First-principles data

α-cristobalite SiO2(101) with 4.9 single silanols per nm², band of the O-H stretch of OH bonded to Hf (one mode per cell) at the reacting site after the step Hf-O-H* + ZnEt2 → Hf-O-ZnEt* + C2H6 (earlier: HfCl4 binds at O-H and loses Cl as HCl, then H2O replaces the grafted group's Cl with OH, releasing HCl (three times)), 1.6 nm² cell | GGA-PBEsol (remark: another conformer than in r2SCAN+rVV10; the product may have lower forms) | mean length of the bonds involved in the stretch 0.969 Å
amorphous Si₃N₄ with 4.3 NH₂/nm² and 4.3 NH/nm², band of the symmetric N-H stretch of weakly hydrogen-bonded NH2 bonded to Si (one mode per cell) at the reacting site after the step N-H* + SiMe3(NMe2) → N-SiMe3* + HNMe2, 1.2 nm² cell | r2SCAN+rVV10 (remark: one small patch, and a learned potential made the glass; the product may have lower forms) | mean length of the bonds involved in the stretch 1.018 Å | Cartesian spring constant between the bonded atoms along the internuclear axis 39.7 eV/Å² | d(H···N) 2.48 Å